DFT results

Ca2GaNbO6 [C2/m], holes | r2SCAN + SOC | maximum PF/τ at 300 K: 11 ×10¹⁰ W/(m K² s) | maximum PF/τ at 600 K: 28 ×10¹⁰ W/(m K² s) | maximum PF/τ at 900 K: 42 ×10¹⁰ W/(m K² s)